r²SCAN ΔSCF on r²SCAN+rVV10 geometries gives a surface O atom (bonded to H and Si, and to Al of the adsorbate; level with the adsorbate-free surface's top heavy atom) beside the adsorbed product of the step O-AlMe(OiPr)* + H → O-Al(OiPr)* + CH4 (earlier: AlMe2(OiPr) monomer binds at O-H and loses Me as CH4) on OH-terminated α-cristobalite SiO2(101) bearing 4.9 single Si–OH groups per square nanometer (adsorbed at an areal density of 0.61/nm²) (remark: its lab check passed, but had no case like this; the product may have lower forms) an O 1s core-electron binding energy (CEBE) from the adsorbate-free substrate's vacuum level on a scale anchored to one measured line of 539.86 eV, an O 1s core-level shift with respect to the substrate line of 1.88 eV, an O 1s CLS in the initial-state approximation, relative to the substrate peak of 1.76 eV and a final-state component of the O 1s CLS (referenced to the substrate line) of 0.12 eV.